{"compound": "CoNiBr4", "system": "nanosheet, +0.75% in-plane biaxial strain", "method": "DFT (PBE)", "mean distance to the closest neighbouring atom [Å]": 2.571, "thickness between the outermost atoms [Å]": 2.816, "shortest bond length from Co to its first coordination sphere [Å]": 2.593, "longest center-to-vertex distance in the Co coordination polyhedron [Å]": 2.601}
{"compound": "CoPtAl2", "space_group": "P2/m", "system": "+2.25% [100]/[010] shear strain", "method": "DFT (PBEsol)", "mean distance to the closest neighbouring atom [Å]": 2.498, "shortest bond length from Al to its first coordination sphere [Å]": 2.476, "longest center-to-vertex distance in the Al coordination polyhedron [Å]": 3.046}
{"compound": "Sn3TeSe5", "space_group": "P3m1", "system": "on the lattice of Pt3TeSe5", "method": "PBE+D3(BJ)", "mean distance to the closest neighbouring atom [Å]": 2.678, "mean distance between the tin site and the 6 closest atoms [Å]": 2.687}
{"compound": "BaF2", "space_group": "Fm-3m", "system": "on the lattice of SrF2", "method": "DFT (PBE)", "mean distance to the closest neighbouring atom [Å]": 2.536, "mean distance between the barium site and the 8 closest atoms [Å]": 2.536}
{"compound": "Ga5Al2P2As5", "space_group": "R3m", "system": "+3% uniaxial strain along [1-100], other dimensions held", "method": "DFT (PBE)", "mean distance to the closest neighbouring atom [Å]": 2.458, "shortest bond length from Al to its first coordination sphere [Å]": 2.449, "longest center-to-vertex distance in the Al coordination polyhedron [Å]": 2.505}
{"compound": "HfZr3O8", "space_group": "P-4m2", "system": "+1.5% (001) biaxial strain, out-of-plane dimension fixed", "method": "DFT (PBEsol)", "mean distance to the closest neighbouring atom [Å]": 2.084, "shortest bond length from O to its first coordination sphere [Å]": 2.077, "longest center-to-vertex distance in the O coordination polyhedron [Å]": 2.087}
{"compound": "Ga2SbBi", "space_group": "R3m", "system": "constrained to the Al2SbBi lattice", "method": "DFT (PBEsol)", "mean distance to the closest neighbouring atom [Å]": 2.684, "mean distance between the gallium site and the 4 closest atoms [Å]": 2.707}
{"compound": "HfZrSe4", "system": "nanosheet, uniaxial strain of +2.4% in the sheet plane, transverse to the shortest primitive vector, no Poisson relaxation", "method": "DFT (PBEsol)", "mean distance to the closest neighbouring atom [Å]": 2.669, "thickness between the outermost atoms [Å]": 3.114, "shortest bond length from Hf to its first coordination sphere [Å]": 2.664, "longest center-to-vertex distance in the Hf coordination polyhedron [Å]": 2.674}
{"compound": "tin monoselenide", "system": "nanosheet, -1% in-plane biaxial strain", "method": "DFT (PBEsol)", "mean distance to the closest neighbouring atom [Å]": 2.690, "thickness between the outermost atoms [Å]": 2.733, "shortest bond length from Sn to its first coordination sphere [Å]": 2.690, "longest center-to-vertex distance in the Sn coordination polyhedron [Å]": 2.969}
{"compound": "Ru3Rh", "space_group": "P-6m2", "system": "-1.5% biaxial strain in the (0001) plane, other dimensions held", "method": "DFT (PBE)", "mean distance to the closest neighbouring atom [Å]": 2.634, "shortest bond length from Rh to its first coordination sphere [Å]": 2.682, "longest center-to-vertex distance in the Rh coordination polyhedron [Å]": 2.692}
{"compound": "Pb4SeTe3", "space_group": "R-3m", "system": "+2.4% biaxial strain in the (0001) plane, other dimensions held", "method": "DFT-LDA", "mean distance to the closest neighbouring atom [Å]": 3.185, "shortest bond length from Te to its first coordination sphere [Å]": 3.234, "longest center-to-vertex distance in the Te coordination polyhedron [Å]": 3.241}
{"compound": "TiMo2Se6", "system": "nanosheet", "method": "DFT (PBEsol)", "mean distance to the closest neighbouring atom [Å]": 2.502, "thickness between the outermost atoms [Å]": 3.604, "lattice parameter a [Å]": 3.303, "b [Å]": 17.40, "mean distance between the selenium site and the 3 closest atoms [Å]": 2.538}
{"compound": "Pb2HfZrO6", "space_group": "P4/mmm", "system": "constrained to the Pb2HfTiO6 lattice", "method": "DFT (PBEsol)", "mean distance to the closest neighbouring atom [Å]": 2.168, "mean distance between the zirconium site and the 6 closest atoms [Å]": 2.014}
{"compound": "BaSrZr2O6", "space_group": "Pmm2", "system": "-1.5% strain along [010], no Poisson relaxation", "method": "DFT (PBEsol)", "mean distance to the closest neighbouring atom [Å]": 2.197, "shortest bond length from Sr to its first coordination sphere [Å]": 2.705, "longest center-to-vertex distance in the Sr coordination polyhedron [Å]": 3.204}
{"compound": "Ge2ZrSiO6", "space_group": "P4/mmm", "system": "constrained to the Ge2ZrTiO6 lattice", "method": "DFT (PBE)", "mean distance to the closest neighbouring atom [Å]": 2.040, "mean distance between the silicon site and the 6 closest atoms [Å]": 1.912}
{"compound": "Ta4VC5", "space_group": "I4/mmm", "system": "+3% strain along [100], no Poisson relaxation", "method": "DFT (PBE)", "mean distance to the closest neighbouring atom [Å]": 2.181, "shortest bond length from V to its first coordination sphere [Å]": 2.144, "longest center-to-vertex distance in the V coordination polyhedron [Å]": 2.252}
{"compound": "K2Sr3La2O7", "space_group": "Immm", "system": "+2.4% uniaxial strain along [100], other dimensions held", "method": "DFT (PBEsol)", "mean distance to the closest neighbouring atom [Å]": 2.418, "shortest bond length from O to its first coordination sphere [Å]": 2.305, "longest center-to-vertex distance in the O coordination polyhedron [Å]": 2.892}
{"compound": "Sr2ZnS3", "space_group": "Pnma", "system": "+2.4% biaxial strain in the (001) plane, other dimensions held", "method": "DFT (PBE)", "mean distance to the closest neighbouring atom [Å]": 2.595, "shortest bond length from S to its first coordination sphere [Å]": 2.340, "longest center-to-vertex distance in the S coordination polyhedron [Å]": 2.467}
{"compound": "TaNbN2", "space_group": "Pmm2", "system": "+3% (001) biaxial strain, out-of-plane dimension fixed", "method": "DFT (PBEsol)", "mean distance to the closest neighbouring atom [Å]": 2.245, "shortest bond length from Ta to its first coordination sphere [Å]": 2.228, "longest center-to-vertex distance in the Ta coordination polyhedron [Å]": 2.268}
{"compound": "SnSiC2", "space_group": "Pmm2", "system": "constrained to the GeSiC2 lattice", "method": "DFT (PBEsol)", "mean distance to the closest neighbouring atom [Å]": 1.775, "mean distance between the tin site and the 2 closest atoms [Å]": 2.179}
{"compound": "Si2CGe", "space_group": "Pmn21", "system": "+1.5% (001) biaxial strain, out-of-plane dimension fixed", "method": "DFT (PBEsol)", "mean distance to the closest neighbouring atom [Å]": 2.034, "shortest bond length from C to its first coordination sphere [Å]": 1.929, "longest center-to-vertex distance in the C coordination polyhedron [Å]": 2.007}
{"compound": "ScGaN2", "space_group": "Pmmn", "system": "on the lattice of ScInN2", "method": "DFT (PBE)", "mean distance to the closest neighbouring atom [Å]": 2.215, "mean distance between the gallium site and the 6 closest atoms [Å]": 2.294}
{"compound": "TaW3Mo2", "space_group": "Amm2", "system": "+2.25% shear strain between [100] and [001]", "method": "r2SCAN meta-GGA", "mean distance to the closest neighbouring atom [Å]": 2.711, "shortest bond length from W to its first coordination sphere [Å]": 2.697, "longest center-to-vertex distance in the W coordination polyhedron [Å]": 3.211}
{"compound": "AuCuSn2", "space_group": "P-3m1", "system": "+3.6% uniaxial strain along [0001], other dimensions held", "method": "DFT (PBEsol)", "mean distance to the closest neighbouring atom [Å]": 2.726, "shortest bond length from Cu to its first coordination sphere [Å]": 2.713, "longest center-to-vertex distance in the Cu coordination polyhedron [Å]": 2.738}
{"compound": "SnSi3", "space_group": "P21/m", "system": "constrained to the GeSi3 lattice", "method": "r2SCAN meta-GGA", "mean distance to the closest neighbouring atom [Å]": 2.332, "mean distance between the tin site and the 4 closest atoms [Å]": 2.537}
{"compound": "EuIn2Si2", "space_group": "P4mm", "system": "+2.4% strain along [001], no Poisson relaxation", "method": "DFT (PBEsol)", "mean distance to the closest neighbouring atom [Å]": 2.815, "shortest bond length from Si to its first coordination sphere [Å]": 2.696, "longest center-to-vertex distance in the Si coordination polyhedron [Å]": 3.181}
{"compound": "PdNiGe2", "space_group": "Pmn21", "system": "+2% strain along [001], no Poisson relaxation", "method": "DFT (PBEsol)", "mean distance to the closest neighbouring atom [Å]": 2.420, "shortest bond length from Pd to its first coordination sphere [Å]": 2.408, "longest center-to-vertex distance in the Pd coordination polyhedron [Å]": 2.914}
{"compound": "PbSi5N8", "space_group": "R-3m", "system": "constrained to the GeSi5N8 lattice", "method": "DFT (PBE)", "mean distance to the closest neighbouring atom [Å]": 1.806, "mean distance between the lead site and the 6 closest atoms [Å]": 2.088}
{"compound": "w-boron nitride", "space_group": "P63mc", "system": "+3% strain along [0001], no Poisson relaxation", "method": "DFT-LDA", "mean distance to the closest neighbouring atom [Å]": 1.553, "shortest bond length from B to its first coordination sphere [Å]": 1.553, "longest center-to-vertex distance in the B coordination polyhedron [Å]": 1.613}
{"compound": "Ba2ZrTiO6", "space_group": "Fm-3m", "system": "+1.6% biaxial strain in the (110) plane, other dimensions held", "method": "DFT (PBEsol)", "mean distance to the closest neighbouring atom [Å]": 2.187, "shortest bond length from O to its first coordination sphere [Å]": 1.993, "longest center-to-vertex distance in the O coordination polyhedron [Å]": 2.125}
{"compound": "lithium hydroxide", "space_group": "P4/nmm", "system": "+1.5% strain along [100], no Poisson relaxation", "method": "PBE+D3(BJ)", "mean distance to the closest neighbouring atom [Å]": 1.295, "shortest bond length from H to its first coordination sphere [Å]": 0.970, "longest center-to-vertex distance in the H coordination polyhedron [Å]": 0.970}
{"compound": "Ta2VC3", "space_group": "C2/c", "system": "+1.12% [100]/[010] shear strain", "method": "r2SCAN meta-GGA", "mean distance to the closest neighbouring atom [Å]": 2.135, "shortest bond length from V to its first coordination sphere [Å]": 2.088, "longest center-to-vertex distance in the V coordination polyhedron [Å]": 2.287}